First-principles data

BF$_{3}$ adsorbed on α-cristobalite SiO$_{2}$(101) with 2.4 –OSi(CH3)3 and 2.4 –OH per nm², adsorbed as the whole molecule, 0.61 per square nanometre by HSE06-D3//r2SCAN+rVV10 (remark: not checked against measurements; distant slab atoms move, so it may depend on the cell's size; one of several forms of this termination) => adsorption energy (negative if bound) -0.50 eV